{"compound": "ordered Mg0.5Cd0.5S0.75Se0.25", "space_group": "No. 65", "system": "V_S× defect (next to 4 Cd and 2 Mg), 32-atom host supercell", "method": "r²SCAN", "mean radial shift ⟨Δr⟩ of the defect's first neighbours (negative if inward) [angstrom]": -0.161, "maximum change in position of a host atom [angstrom]": 0.870}
{"compound": "trirutile zinc tantalate", "method": "r²SCAN", "m_h* (harmonic average over directions) [mₑ]": 1.881}
{"compound": "Hf2GeSb", "space_group": "No. 160", "system": "Bi_Sb defect, 1 in every 13 substituted", "method": "r2SCAN+SOC", "remark": "doubtful: it includes the strain energy of another functional's geometry", "substitution energy E_sub [eV]": 0.8}
{"compound": "Mg8Bi", "space_group": "No. 139", "system": "V_Mg× defect (next to 2 Bi and 10 Mg), Mg-rich limit, 72-atom supercell", "method": "r²SCAN", "ΔE_f [eV]": 0.6}